Simulation summary

r²SCAN predicts that LiCaAlF6 [P-31c] has a bandgap (r2SCAN, SOC not included) of 8.81 eV. Experimentally, it has an optical gap of 10.7 eV (optical absorption edge).
r²SCAN predicts that orthorhombic AuGaS2 [Fdd2] has a bandgap (r2SCAN, SOC not included) of 1.98 eV.
r²SCAN gives triclinic C13H10AgF3N4O3S [P-1] a bandgap (r2SCAN, SOC not included) of 1.58 eV.
r²SCAN predicts that monoclinic SbS2 [P2_1] has a bandgap (r2SCAN, SOC not included) of 1.29 eV.
r²SCAN predicts that monoclinic Na5AtBr4 [C2/m] has a bandgap (r2SCAN, SOC not included) of 3.57 eV.
r²SCAN gives triclinic C12H10Cl2N2Zn [P-1] a bandgap (r2SCAN, SOC not included) of 2.20 eV.
r²SCAN predicts that monoclinic K3YAc2S6 [C2/m] has a bandgap (r2SCAN, SOC not included) of 3.07 eV.
r²SCAN gives triclinic C13H19N3S2 [P-1] a bandgap (r2SCAN, SOC not included) of 2.05 eV.
r²SCAN predicts that ZnC6H2O4N2·2H2O [P-1] has a bandgap (r2SCAN, SOC not included) of 2.30 eV.
r²SCAN gives CuGaW2O8 [C2/c] a bandgap (r2SCAN, SOC not included) of 0.88 eV.
r²SCAN predicts that triclinic C9H5ClN2O2 [P-1] has a bandgap (r2SCAN, SOC not included) of 2.67 eV.
r²SCAN gives monoclinic C14H8O2 [P2_1/c] a bandgap (r2SCAN, SOC not included) of 2.10 eV.